Computed values

Task: estimate the the study of adsorption in HSE06 (starting from r2SCAN's structures) result for the (1 3 0) face of YPdCu (space group Cmcm).
Answer: carbon adsorption energy calculated with the HSE06 hybrid functional 3.122 eV, HSE06 adsorption energy of CH$_3$ 0.59 eV and HSE06 adsorption energy difference E$_{ads}$(C) − E$_{ads}$(CH$_3$) 2.53 eV

Q: What does the study of adsorption in HSE06 (starting from r2SCAN+rVV10's structures) give for the (1 0 1) face of ordered CuAlTe$_{1.5}$Se$_{0.5}$ (space group C2)?
A: The carbon adsorption energy calculated with the HSE06 hybrid functional is 4.58 eV.

Task: estimate the the study of adsorption in HSE06 (starting from r2SCAN's structures) result for the (1 0 0) face of MgPd$_2$In$_3$ (space group Fd$\bar{3}$m).
Answer: carbon adsorption energy calculated with the HSE06 hybrid functional 4.236 eV, HSE06 adsorption energy of CH$_3$ 0.77 eV and HSE06 adsorption energy difference E$_{ads}$(C) − E$_{ads}$(CH$_3$) 3.46 eV

Q: What does the study of adsorption in HSE06 (starting from r2SCAN's structures) give for the (001) surface of Ba3IrIn (space group Pnma)?
A: The carbon adsorption energy calculated with the HSE06 hybrid functional is 2.47 eV, the oxygen adsorption energy calculated with the HSE06 hybrid functional is -1.13 eV and the HSE06 adsorption energy of C relative to that of O is 3.604 eV.

Q: What does the study of adsorption in HSE06 (starting from r2SCAN's structures) give for the (1 0 1) face of HfZr$_2$Ni$_4$Sb$_4$ (space group I$\bar{4}$2m) (slab: large)?
A: The carbon adsorption energy calculated with the HSE06 hybrid functional is 2.41 eV.